We ran PBEsol on Hf2Nb2B3 (C2/m, #12) ((001)-plane biaxial strain: +2%, cell clamped out of plane) and found that its density of electronic states g(E) within roughly 0.2 eV on either side of the Fermi level is 0.480 states/eV per atom, its strain energy per atom is 13.04 meV atom⁻¹ and its mean in-plane stress (negative in compression) is 7.422 GPa.

When Cs3O4F (I4/mmm, #139) is calculated with LDA, the density of electronic states g(E) within roughly 0.2 eV on either side of the Fermi level is 1.569 states/eV per atom.

When MnCo4Ni (P2/m, #10) is calculated with N12, the density of electronic states g(E) within roughly 0.2 eV on either side of the Fermi level is 1.170 states/eV per atom, the spin polarization around the Fermi energy is -46.69 % and the maximum spin magnetic moment on a single atom is 2.968 μ_B.

When TaNi3AlGa (P4mm) is calculated with MS-PBEl, the density of electronic states g(E) within roughly 0.2 eV on either side of the Fermi level is 0.688 states/eV per atom.